{"formula": "gaseous Zn(SiMe3)2", "case": "name: bis(trimethylsilyl)zinc", "xc": "ωB97M-V//ωB97X-D3(BJ)", "remark": "not checked against measurements", "vertical IP [eV]": 7.46, "ionization energy (adiabatic) [eV]": 6.89, "adiabatic electron affinity EA_ad [eV]": 0.09, "anion vertical electron detachment energy (VEDE) [eV]": 0.66}
{"formula": "wurtzite AlN", "sg": "P63mc", "case": "Cr on Al's site", "xc": "r²SCAN with HSE06 band edges", "remark": "this method missed its lab check on levels", "zero-phonon energy for hole capture at a centre of charge 0 [eV]": 2.87, "Franck–Condon shift for hole capture at charge 0 [eV]": 0.75, "average phonon energy for hole capture in charge state 0 [meV]": 82, "lower bound to the Huang-Rhys S factor for hole capture at a centre in charge state 0": 9.2, "classical nonradiative hole-trapping barrier (defect charge 0 before capture) [eV]": 1.49, "photoluminescence linewidth at 300 K for recombination of a valence-band hole with the defect in charge state 0 [eV]": 0.61}